First-principles data

When Bi1 S3 Sb1 (R3m, no. 160) is calculated with PBE+D3(BJ), the elastic modulus C33 is 39.82 GPa and the elastic modulus C44 is 23.74 GPa.
We ran PBE+D3(BJ) on Janus SnSSe (P3m1) and found that its elastic modulus C33 is 31.15 GPa and its elastic modulus C44 is 10.89 GPa.
We ran LDA on rhombohedral germanium selenide and found that its elastic modulus C33 is 66.33 GPa, its elastic modulus C44 is 48.10 GPa, its Poisson's ratio (Voigt–Reuss–Hill average) is 0.221, its longitudinal sound velocity vl (polycrystalline) is 4.237 km s⁻¹, its transverse elastic wave velocity in the polycrystal is 2.535 km s⁻¹ and its Debye temperature ΘD from the average sound velocity is 300.8 K.
We ran PBEsol on palladium metaarsenate (P-31m, no. 162) (on the lattice of NiAs2O6) and found that its elastic modulus C33 is 282.1 GPa, its elastic modulus C44 is 19.15 GPa, its Poisson's ratio (Voigt–Reuss–Hill average) is 0.413, its longitudinal sound velocity vl (polycrystalline) is 6.791 km s⁻¹, its transverse elastic wave velocity in the polycrystal is 2.609 km s⁻¹ and its Debye temperature ΘD from the average sound velocity is 412.7 K.